hybrid DFT (HSE06) predicts that DB_In (back bonds to 2 P + 1 O) near the Al2O3/InP interface on the In-terminated (001) face of InP (0.4 Å into the InP from interface 2, the lower cation-terminated (001) face of InP against Al2O3, total charge +1, reaction: In-H + H on an anion → bare In + H2) (remark: one path at one site in one model; the atom ends bonded to another, not bare; not checked against measurements) has a final-state energy EFS measured from the separated neutral dangling bond, gas-phase H2 and hole at the top of the InP valence band of -1.51 eV.